Calculated properties

PBE0-D3(BJ)//ωB97X-D3(BJ) gives the gas-phase dissociative electron attachment e⁻ + Ti(NCO)(NMe2)3 → Ti(NMe2)3 + NCO⁻ (remark: not checked against measurements) a minimum energy thermochemically required for the reaction at 0 K of 1.49 eV. B2GP-PLYP-D3(BJ)//ωB97X-D3(BJ) gives the gas-phase dissociative ionization e⁻ + W(C2Me2)(CO)5 → W(CO)5 + MeC≡CMe⁺ + 2 e⁻ (C2Me2: 2-butyne) (remark: not checked against measurements) a minimum energy thermochemically required for the reaction at 0 K of 10.80 eV. ωB97M-V//ωB97X-D3(BJ) predicts that dissociative ionization of gaseous NbCl5(C2H4) by electron impact to give NbCl5 + C2H4⁺ + 2 e⁻ (remark: not checked against measurements) has a minimum energy thermochemically required for the reaction at 0 K of 10.49 eV. B2GP-PLYP-D3(BJ)//ωB97X-D3(BJ) gives the gas-phase dissociative ionization e⁻ + BMe2(acac) → BMe(acac)⁺ + CH3 + 2 e⁻ (acac: acetylacetonato) (remark: not checked against measurements) a minimum energy thermochemically required for the reaction at 0 K of 7.98 eV. CCSD(T)//ωB97X-D3(BJ) predicts that the gas-phase ion-pair formation e⁻ + SnMe3(NHMe) → SnMe3⁻ + NHMe⁺ (rearranged) + e⁻ (remark: not checked against measurements) has a minimum energy thermochemically required for the reaction at 0 K of 7.38 eV. PBE0-D3(BJ)//ωB97X-D3(BJ) gives the gas-phase dissociative ionization e⁻ + WCl5(NHtBu) → WCl4(NHtBu) + Cl⁺ + 2 e⁻ (remark: not checked against measurements) a minimum energy thermochemically required for the reaction at 0 K of 14.98 eV. B2GP-PLYP-D3(BJ)//ωB97X-D3(BJ) predicts that Cl atom elimination upon electron attachment to isolated HfCl3(NH3) yielding HfCl2(NH3)⁻ as fragments held weakly together (remark: not checked against measurements) has a minimum energy thermochemically required for the reaction at 0 K of 4.70 eV. ωB97M-V//ωB97X-D3(BJ) predicts that the gas-phase dissociative ionization e⁻ + As(NH2)(OtBu)2 → As(NH2)(OtBu) + OtBu⁺ (rearranged) + 2 e⁻ (remark: not checked against measurements) has a minimum energy thermochemically required for the reaction at 0 K of 9.10 eV.